{"compound": "rearranged form of bare β-Ga2O3(010), after replacing 2.9 O per nm² by S", "system": "1.37 nm² cell", "method": "rev-vdW-DF2//r2SCAN+rVV10", "ΔV_vac relative to the unmodified surface, referenced to the bulk-like potential in the slab interior [eV]": 0.08}
{"compound": "bare Mo(110)", "system": "Si atom (bonded to 3 Cl and Si; one of 2 alike) of intact adsorbed Si2Cl6, coverage 0.89 per nm²", "method": "r2SCAN+rVV10", "remark": "at best metastable, as a reacted form is lower", "shortest Si–Cl bond length [Å]": 2.04, "longest Si–Cl bond [Å]": 2.07, "Si-Si bond distance [Å]": 2.33, "Δz above the uppermost heavy atom of the adsorbate-free surface [Å]": 3.6}
{"compound": "bare SrO-terminated tetragonal SrTiO₃(001)", "system": "etch step CF3I(g) → CF3 (on 1 O and 2 Sr) + I (on 2 Sr) (CF3I breaking its C-I bond), 1.21 nm² cell", "method": "HSE06-D3(BJ)//r2SCAN+rVV10", "remark": "not checked against measurements", "binding energy of the reactant on the surface before reaction (negative if bound) [eV]": -1.08, "reaction energy from the separated reactants to the product [eV]": -3.96}
{"compound": "wurtzite-structure GaN with 41.7% of its cation sites occupied by Sc", "system": "(0001) film at +2% biaxial strain, one quasi-random Ga28Sc20N48 cell, uniform polarization reversal through the layered hexagonal structure", "method": "r2SCAN+rVV10", "remark": "not checked against measurements", "energy barrier for polarization reversal [meV per formula unit]": 157.0, "reaction energy of polarization switching, E_final − E_initial, without dopant rearrangement [meV per formula unit]": -1.5}
{"compound": "the reaction TaCl5* + AlCl3* → AlCl4* + TaCl4* on Al-terminated Al3Ta(110)", "method": "rev-vdW-DF2", "remark": "this method puts whole depositions too far uphill; the program warned about an electronic state", "reaction energy with each species adsorbed separately [eV]": -0.80}
{"compound": "a-InGaZnO (In:Ga:Zn = 5:1:3)", "system": "O atom (bonded to 2 In and 2 Zn; 3.66 Å from the defect) at interstitial H (charge +1; as a hydroxyl; nearest metals Zn at 2.4 Å, In at 2.7 Å, Ga at 2.8 Å, In at 2.8 Å and Zn at 3.0 Å)", "method": "DFT-r2SCAN", "remark": "such values missed their lab check; a learned potential made the glass", "¹⁷O quadrupole coupling constant (C_Q) [MHz]": 3.83, "EFG asymmetry parameter η": 0.59}
{"compound": "interstitial H at the coincidence interface of Si-terminated CoSi2(111) with two sheets of graphene", "system": "one solute atom per 1.10 nm², matched at 3:7 surface cells, rotated by 10.9°, graphene strained by 0.1% and 0.1%", "method": "rev-vdW-DF2", "remark": "the same calculation in r2SCAN missed its lab check; an idealized interface, with no sites tried inside the graphene", "Rice-Wang strengthening energy per solute atom (negative if embrittling) with the solute on the graphene fracture surface [eV]": 1.86}
{"compound": "Y_N defect in a freestanding h-BN monolayer", "method": "r2SCAN+rVV10", "remark": "the same atoms are lower as another defect; the conduction band edge is a weakly bound state; such values missed their lab check", "(+1/0) CTL below the CBM [eV]": 3.58}